{"compound": "Sb5Se8", "space_group": "F-43m", "system": "(001) surface, 17.5 Å film", "method": "r²SCAN", "remark": "doubtful: the cells may differ in a second way, such as a distortion that only some of them made, so their differences needn't come from the stated change", "density of states within about 0.2 eV of the Fermi level [states/eV per atom]": 0.218}
{"compound": "(001)-oriented Ni4Rh5 surface", "space_group": "No. 139", "system": "t_film = 3.6 Å", "method": "GGA-PBEsol", "remark": "doubtful", "density of states within about 0.2 eV of the Fermi level [states/eV per atom]": 1.923}
{"compound": "TaB2", "space_group": "I41/amd", "system": "(100) surface, 4.8 Å film", "method": "r2SCAN+rVV10", "density of states within about 0.2 eV of the Fermi level [states/eV per atom]": 0.365}
{"compound": "(100)-oriented AlRu4Ti3 surface", "space_group": "No. 139", "system": "t_film = 10.7 Å", "method": "r²SCAN", "density of states within about 0.2 eV of the Fermi level [states/eV per atom]": 0.550}